1. Pr3CCl5 (C2/c): r²SCAN+rVV10 11 component of the elastic stiffness tensor in Voigt notation 78.2 GPa, 12 component of the elastic stiffness tensor in Voigt notation 22.4 GPa, 13 component of the elastic stiffness tensor in Voigt notation 16.7 GPa, 22 component of the elastic stiffness tensor in Voigt notation 60.6 GPa, 23 component of the elastic stiffness tensor in Voigt notation 33.6 GPa, 33 component of the elastic stiffness tensor in Voigt notation 65.3 GPa
2. CoPtZn2 (Fm-3m): r²SCAN mean Co Bader volume 11.9 Å³, mean Pt Bader volume 19.6 Å³, mean Zn Bader volume 10.8 Å³
3. BaSrCuSi3 (Fmmm): r²SCAN Ba 5p PDOS per atom integrated over occupied states 6.0, barycentre of the filled part of the Ba 5p band referenced to the Fermi energy -13.58 eV, Cu 3d PDOS per atom integrated over occupied states 9.8, barycentre of the filled part of the Cu 3d band referenced to the Fermi energy -3.28 eV, Si 3p PDOS per atom integrated over occupied states 3.5, barycentre of the filled part of the Si 3p band referenced to the Fermi energy -2.77 eV
4. Rb2AgAmBr6 (C2/m): r²SCAN+rVV10 calculated min. direct gap 0.26 eV, calculated Eg (with SOC) 0.18 eV
5. PrIrP (I4_1md): r²SCAN density of states at the Fermi level 0.56 per eV per atom
6. Ru3Ir7 (C2/m): r²SCAN calculated Eg 0.00 eV
7. Na2U2SiO8F2 (I4_1/amd): r²SCAN U 6d PDOS per atom integrated over occupied states 1.6, occupied U 6d band center relative to the valence band maximum -3.24 eV, U 5f PDOS per atom integrated over occupied states 2.5, occupied U 5f band center relative to the valence band maximum -1.74 eV, Si 3p PDOS per atom integrated over occupied states 0.8, occupied Si 3p band center relative to the valence band maximum -3.97 eV
8. SrGaSn3 (C2/m): r²SCAN L* (CIELAB colour) 84, CIELAB a* 0.00, color parameter b* 1, metric chroma C*ab 1
9. Rb2RuF8 (C2/m): r²SCAN magnitude of the Ru quadrupole coupling constant 32.4 MHz, highest Ru NQR frequency 9.65 MHz
10. ZrTa(PO4)3 (R3c): HSE calculated min. direct gap 5.51 eV, calculated Eg (with SOC) 5.42 eV, calculated spin-orbit-corrected direct band-gap energy 5.42 eV
11. Li2Tl2Se3S (C2): r²SCAN+rVV10 shifted to the HSE06 gap long-wavelength refractive index 2.62, high-frequency dielectric constant 6.85, refractive index at 589 nm 3.09, long-wavelength refractive-index anisotropy 0.028, 589 nm birefringence 0.093, photon energy at which the direct absorption coefficient reaches 1 μm⁻¹ 1.79 eV
12. Ti5Bi2 (C2/m): r²SCAN plasma frequency 1.65 eV, rms band velocity at the Fermi level 1.53 ×10⁵ m/s, product of electrical resistivity ρ and carrier mean free path λ 30.3 ×10⁻¹⁶ Ω m², smallest principal plasma frequency 1.48 eV, largest intraband plasma frequency 1.86 eV, ρλ product along the best axis 23.8 ×10⁻¹⁶ Ω m²
13. Cs3TmSc2Te6 (C2/m): r²SCAN+rVV10 average electron effective mass 0.56 m_e
14. SbP5O15 (P2_1/m): r²SCAN+rVV10 Sb 5s PDOS per atom integrated over occupied states 0.7, occupied Sb 5s band center relative to the valence band maximum -12.24 eV, Sb 5p PDOS per atom integrated over occupied states 1.1, occupied Sb 5p band center relative to the valence band maximum -8.71 eV, P 3p PDOS per atom integrated over occupied states 1.1, occupied P 3p band center relative to the valence band maximum -6.81 eV
15. Sc3RhAl3Ge2 (P-62m): r²SCAN mean ε2 over 800–2500 nm (interband only, no Drude term) 16
16. CuP2O6 (C2/c): HSE magnitude of the largest Cu magnetic moment within atomic spheres 0.80 μ_B
17. ScHf2Zn (I4/mmm): r²SCAN Vzz(Sc) 0.08 ×10²¹ V/m², η of the EFG at Sc 0.00, magnitude of the Sc quadrupole coupling constant 0.436 MHz, highest Sc NQR frequency 0.093 MHz, Vzz(Zn) -1.88 ×10²¹ V/m², η of the EFG at Zn 0.00
18. C3H3IO2 (Cmce): r²SCAN+rVV10 average QTAIM charge of C 0.46 e, average QTAIM charge of H 0.31 e, average QTAIM charge of O -1.23 e, average QTAIM charge of I 0.15 e
19. stoiberite (Cu5V2O10): r²SCAN+U asymptotic Curie temperature -20 K
20. CsK2CaBr5 (Immm): r²SCAN+SOC valence-band spin splitting Δv 0.00 meV, spin-splitting parameter α of the valence band 0.00 eV Å, SOC-induced conduction-band spin splitting 0.00 meV, spin-splitting parameter α of the conduction band 0.00 eV Å
21. Sr4Cr3O10 (I4/mmm): HSE magnitude of the largest Cr magnetic moment within atomic spheres 1.65 μ_B
22. Ba2CuH5 (I4mm): r²SCAN volume per atom 15.6 Å³/atom
23. Rb2MnNp2S6 (C2/m): r²SCAN+rVV10 formation enthalpy -1.64 eV/atom
24. Mn3TeO6 (R-3): r²SCAN+U highest spin moment in any atom-centred sphere 4.19 μ_B